formula; symmetry; case; method; remark; electron effective mass m* [m_e]
A-lanthanum(III) oxide; -; -4.5% equibiaxial strain in (112̄0), other strain components zero; DFT (PBEsol); doubtful; 1.27
Pb₃HfZr₂O₉; Cmmm; -; DFT (PBEsol); doubtful; 0.27
Pb2STe; C2/m; -; PW91; -; 0.39
ordered Ba₀.₅Ca₀.₅F₂; P4/mmm; -; DFT (r2SCAN); -; 0.66
LuGa2AlO6; Cm; -; DFT-LDA; -; 0.33
CsInCl2; Cmcm; -; DFT (r2SCAN); -; 0.78
Cd₂HgF₆; P3̄m1; +3% equibiaxial strain in (0001), other strain components zero; DFT-LDA; -; 0.35
CaZn₂P₂; P3̄m1; biaxial ε∥ = -1.5%, (112̄0) plane; GLLB-SC; -; 0.32
ordered MoS₀.₂₅Se₁.₇₅; Pm; +2.4% uniaxial deformation along [100], cell otherwise fixed; rVV10; doubtful; 0.60
YSc2InN4; I4/mmm; -; r²SCAN+rVV10; -; 0.35
ordered Ge₂.₅Si₀.₅N₄; R3̄m; -; DFT-LDA; -; 0.41
Tl2AlGaSe2Te2; -; sheet; DFT (PBEsol); -; 0.16
ordered Ga₀.₅Al₀.₅P; P3m1; under 0.5 GPa; DFT (PBE); -; 0.30
Sr2PbZrO6; Fm-3m; -; DFT-LDA; -; 0.38
ordered WSe₁.₅Te₀.₅; -; sheet; RPBE; -; 0.43
lithium hexafluoroplatinate(IV); P4₂/mnm; +3% equibiaxial strain in (001), other strain components zero; DFT (PBE); doubtful; 2.48